Calculations on the gas-phase dissociation S(NMe2)2 → S(NMe2) + NMe2 with CCSD(T)//ωB97X-D3(BJ) (remark: not checked against measurements) yield a BDE(0 K) of 2.11 eV.
With ωB97M-V//ωB97X-D3(BJ), we obtain for the gas-phase dissociation Mg(OH)(hfac) → Mg(hfac) + OH (hfac: hexafluoroacetylacetonato) (remark: not checked against measurements) a BDE(0 K) of 4.88 eV.